First-principles data

r2SCAN meta-GGA predicts that the (110) surface of Pd3Se4 in C2/m (10.9 Å film) has a work function φ of 5.3 eV.
HSE06 hybrid DFT gives the (110) surface of LiCaCoH$_{6}$ in F$\bar{4}$3m (film 4.7 angstroms in thickness) a calculated band-gap energy of 4.8 eV.
r2SCAN meta-GGA predicts that V$_{Pd}^{×}$ (11-fold site) in SrCaPd$_{4}$In$_{2}$ in P$\bar{6}$m2 (32-site supercell) has an average outward movement of the atoms coordinating the defect site of 0.006 Å and a greatest distance moved by any host atom of 0.198 Å.
r2SCAN meta-GGA gives Cl substituting for Te in Y2TeSe in P4mm (1 in 8) an electronic DOS in a window of about ±0.4 eV centered on the Fermi energy of 0.473 states/eV per atom.
DFT (PBEsol) gives the (100) surface of AgCuIn$_{2}$S$_{4}$ in I$\bar{4}$2m (film 5.6 angstroms in thickness) a VBM depth below vacuum of 5.8 eV.
GFN1-xTB (tight binding) predicts that PbBi$_{2}$TeSe$_{3}$ in P2/m has a mean atomic volume of 27 Å3/atom.
DFT (PBEsol) predicts that Ac$_{4}$Cu$_{3}$AgO$_{4}$SeS$_{3}$ in Cm has a formation energy per atom of -2.1 eV atom⁻¹.
r2SCAN meta-GGA predicts that Mg$_{Sc}$ in Sc$_{4}$Os$_{7}$Ge$_{6}$ in Im$\bar{3}$m (site fraction 1/8) has an electronic DOS in a window of about ±0.4 eV centered on the Fermi energy of 0.727 states/eV per atom.
SevenNet-0 (machine-learned potential) predicts that TaMo$_{8}$ in I4/mmm has a bulk elastic modulus of 236 GPa.
DFT-LDA predicts that V$_{Se}^{×}$ (site 6 of 6) in a sheet of ScBiSb$_{2}$Se$_{6}$ (20-site supercell) (remark: doubtful) has a VBM depth below vacuum of 4.9 eV.
r2SCAN+rVV10 predicts that H$_{i}^{×}$ in Cd$_{2}$HgZn$_{3}$Se$_{6}$ in P3m1 (36-site supercell) (remark: doubtful: the moment doesn't fit the electron count, so bands are partly filled on this k-mesh) has a total magnetic moment per cell of 0.778 μ_B and a largest on-site spin moment of 0.124 μ_B.
r2SCAN meta-GGA predicts that Li$_{i}^{×}$ in Y$_{2}$Sc$_{4}$AlN$_{7}$ in R$\bar{3}$m (42-atom supercell, elemental reference states) has an E$_{f}$ of 2.1 eV.
r2SCAN meta-GGA gives VWRu in P4/nmm a formation energy per atom of -0.1 eV atom⁻¹.
MACE-MPA-0 (machine-learned potential) predicts that the (101) surface of LaCoSb$_{2}$ in P4/nmm (film 8.0 angstroms in thickness) has a surface energy per unit area of 0.6 J/m^2.
r2SCAN+D3(BJ)-ATM gives the (10$\bar{1}$1) surface of ilmenite ZnSnO$_{3}$ (film 4.4 angstroms in thickness) a surface energy per unit area of 1.9 J/m^2.
HSE12 predicts that RuPtNi3Al5 in P4mm has a calculated band-gap energy of 0.0 eV.
HSE06 hybrid DFT predicts that the (010) surface of Ag5Cu4 in Fmm2 (11.8 Å film) has a work function φ of 4.2 eV.
PET-MAD-S 1.6 (machine-learned potential) gives Cd$_{2}$HgS$_{2}$Se in Imm2 a mean atomic volume of 27 Å3/atom.
HSE06 hybrid DFT gives the (110) surface of CuInS$_{2}$ in Pnma (film 9.2 angstroms in thickness) a calculated band-gap energy of 1.8 eV. Measurements on bulk CuInS2 (chalcopyrite) find a band gap of 1.5 eV (direct, rounded value).
DFT-LDA gives Cd$_{6}$ZnSe$_{3}$Te$_{4}$ in Cm a calculated largest spacing between adjacent energy levels near the Fermi level of 0.357 eV and a calculated energy gap between occupied and unoccupied states of 0.357 eV.
HSE06 hybrid DFT gives Cu3GeO4 in Pmn21 a net magnetization of 0.1 μB per atom.
r2SCAN meta-GGA gives the (10$\bar{1}$0) surface of Mg$_{4}$Rh$_{2}$Ag$_{3}$ in P$\bar{3}$m1 (film 3.8 angstroms in thickness) (remark: doubtful) a work function φ of 3.6 eV.
DFT (PBEsol) predicts that the (100) surface of CrN in I4/m (film 11.2 angstroms in thickness) has a work function φ of 4.5 eV.
r2SCAN+rVV10 predicts that Ag$_{Cu}$ in LaCu$_{2}$Sb$_{2}$Se$_{2}$O$_{4}$ in Fmmm (site fraction 1/6) (remark: doubtful: the average over energy may be far from the value at the Fermi level itself, and can even change the other way) has an electronic DOS in a window of about ±0.4 eV centered on the Fermi energy of 0.258 states/eV per atom.